{"formula": "Rh2IrSn4", "sg": "C2/m", "xc": "DFT (r2SCAN)", "mean interband ε″ (800–2500 nm)": 21}